Computed values

intermetallic ScRuIn5 in No. 123
functional: HSE06
formation enthalpy: -0.31 eV per atom

V2MoO8 in Cmm2, -0.75% uniaxial strain along [100]
functional: GGA-PBEsol
computed smallest valence-to-conduction band gap at the same k-point: 1.317 eV

intermetallic VAu2 in No. 12
functional: r²SCAN
N(E) within ~0.4 eV of EF: 0.774 states/eV per atom

intermetallic Li7Cu in No. 12
functional: HSE06
computed band gap Eg: 0.00 eV

Mg2Zn3S2Se3 in No. 44, (010)-plane biaxial strain: +2%
functional: r²SCAN
me*: 0.19 m_0

intermetallic Cu5Sn in No. 155
functional: GGA-PBEsol
average volume per atom: 13.0 A^3/atom

iron aluminum selenide FeAlSe3 in No. 36
functional: r²SCAN
N(E) within ~0.2 eV of EF: 0.124 states/eV per atom
spin polarisation of the electronic states near the Fermi level: 27.13 %
maximum local spin moment: 0.837 Bohr magnetons

AsS in No. 225
functional: rev-vdW-DF2
N(E) within ~0.2 eV of EF: 0.669 states/eV per atom
average vF: 11.25 10⁵ m/s
energy per atom referenced to the C2/c structure: 270.0 meV/atom